DFT results

Nb4Mo in I4/m, (100) surface, 10.9 Å film | r2SCAN meta-GGA | average nearest-neighbor distance: 2.711 angstrom | slab thickness d between the centres of the outermost atoms: 9.798 angstrom | minimum atomic pair distance r_min: 2.649 angstrom
tetragonal In₄SnTe₅ (100) surface in No. 139, thickness t = 8.8 Å | r2SCAN meta-GGA | average nearest-neighbor distance: 2.970 angstrom
Y6RuRh5 in Cmmm, (010) surface, 14.3 Å film | r2SCAN meta-GGA | average nearest-neighbor distance: 2.885 angstrom | slab thickness d between the centres of the outermost atoms: 12.13 angstrom | minimum atomic pair distance r_min: 2.772 angstrom
rhombohedral TiNb₃CN₃ (112̄0) surface in No. 160, thickness t = 7.7 Å | r2SCAN meta-GGA | average nearest-neighbor distance: 2.047 angstrom | slab thickness d between the centres of the outermost atoms: 6.566 angstrom | minimum atomic pair distance r_min: 1.912 angstrom
Ba4SbBiO in I4mm, (100) surface, 13.0 Å film | r2SCAN meta-GGA | average nearest-neighbor distance: 2.981 angstrom | slab thickness d between the centres of the outermost atoms: 11.06 angstrom | minimum atomic pair distance r_min: 2.573 angstrom
tetragonal Cs₂TiClBr₅ (100) surface in No. 107, thickness t = 3.7 Å | HSE06 hybrid DFT | average nearest-neighbor distance: 2.714 angstrom | slab thickness d between the centres of the outermost atoms: 3.586 angstrom | minimum atomic pair distance r_min: 2.318 angstrom
orthorhombic Zr₂Zn₃ (001) surface in No. 63, thickness t = 4.2 Å | r2SCAN meta-GGA | average nearest-neighbor distance: 2.736 angstrom | slab thickness d between the centres of the outermost atoms: 3.102 angstrom | minimum atomic pair distance r_min: 2.703 angstrom
Ga2STe2 in Imm2, (100) surface, 10.3 Å film | HSE06 hybrid DFT | average nearest-neighbor distance: 2.363 angstrom | slab thickness d between the centres of the outermost atoms: 9.434 angstrom | minimum atomic pair distance r_min: 2.208 angstrom